First-principles data

1. C in Fd3̄m, monovacancy, charge +1, spin 1/2, about C2v symmetry, nucleus: C with 3 C at 1.48 to 1.50 Å, with the most spin, mean of 2 alike: r2SCAN on HSE06 geometries (remark: in a test radical the isotropic part was over 25% off the all-electron value) isotropic HFCC for ¹³C 214 MHz, ¹³C anisotropic hyperfine parameter b (A∥ = a + 2b) 56.7 MHz
2. β-SiC, substitutional B on the C site, 3C polytype, charge 0, spin 1/2, about C1 symmetry, nucleus: C with 4 Si at 1.88 to 1.90 Å, 3.14 Å from the atom with the most spin: PBEsol on HSE06 geometries isotropic HFCC for ¹³C 6.56 MHz, ¹³C anisotropic hyperfine parameter b (A∥ = a + 2b) 5.06 MHz, spin density integrated over the atom's Voronoi cell 0.047 electrons